Computed values

amorphous InGaZnO4 (cooled at 270 K/ps), O atom (neighbours Zn at 1.91 Å (which has 4 O), Zn at 1.92 Å (5 O), In at 2.03 Å (5 O)), defect-free, quenched sample 3, 1 eV broadening, energy scale calibrated to ZnO's measured peak / LAK with a full core hole on r²SCAN geometries (remark: such values missed their lab check; a learned potential made the glass) / onset of the O K-edge absorption (where the cross-section reaches 0.25 Mb): 531.21 eV / centroid of the O K-edge absorption (over 528 to 548 eV): 538.48 eV / peak energy of the O K-edge absorption (1st of 4 peaks): 533.9 eV / peak energy of the O K-edge absorption (2nd of 4 peaks): 537.0 eV / peak energy of the O K-edge absorption (3rd of 4 peaks): 539.6 eV / peak energy of the O K-edge absorption (4th of 4 peaks): 543.2 eV
amorphous 3:1:2 indium-gallium-zinc oxide, Ga atom (bonded to 4 O at 1.82 to 1.88 Å), melt-quench model no. 5, without defects / HSE06 on r²SCAN geometries (remark: such values missed their lab check; a learned potential made the glass) / quadrupole coupling C_Q of ⁷¹Ga: 23.7 MHz
Cu in place of one Si atom in the top plane of the Mo/Si-terminated tetragonal MoSi2(110) surface / RPBE on rescaled rev-vdW-DF2 geometries (remark: the same calculation in rev-vdW-DF2 missed its lab check on pure metals) / substitution energy (Cu taken from solid Cu, Si returned to solid Si): 0.41 eV
α-quartz SiO2 (space group P3221), C on O's site next to interstitial H, charge 0, C1 symmetry / RPBE at r²SCAN's lattice / bond length C-H (at the defect): 1.088 Å
rutile SnO2 (space group P42/mnm), interstitial Ti / r²SCAN / distance from the Ti atom to its nearest neighbour, O (charge +4): 1.89 Å / distance from the Ti atom to its nearest neighbour, O (charge +3): 1.94 Å
adsorbed CF₃C(O)CC(CF₃)O on Cu(111) / rev-vdW-DF2 / net Bader charge on the adsorbate: -1.10 e / work function change on adsorption (one adsorbate per 1.41 nm²): 0.56 eV / highest harmonic wavenumber of the adsorbate: 1461 cm-1
wurtzite Al₀.₆₇Sc₀.₃₃N containing 16.7 at.% boron relative to total cations, stress-free, one Al₂₄Sc₁₆B₈N₄₈ SQS, homogeneous ferroelectric reversal along the path through the layered-hexagonal nonpolar reference / HSE06 on r²SCAN+rVV10 geometries (remark: not checked against measurements) / switching barrier: 195.7 meV per formula unit
amorphous 2:1:1 indium-gallium-zinc oxide, Ga atom (neighbours O at 1.81, 1.82 and 1.91 Å; H at 1.57 Å; nearest metal Ga at 2.85 Å; 1.57 Å from the defect) at an O vacancy holding two H (charge 0; as two H on metals; the missing O was bonded to 1 In, 1 Ga and 2 Zn; nearest metals In at 1.9 Å, Ga at 2.0 Å, Zn at 2.1 Å, Zn at 2.2 Å and Zn at 3.6 Å) / LAK on r²SCAN geometries (remark: such values missed their lab check; a learned potential made the glass; the sign means little, as η is near 1) / quadrupole coupling C_Q of ⁷¹Ga: 21.2 MHz / field-gradient asymmetry η: 0.90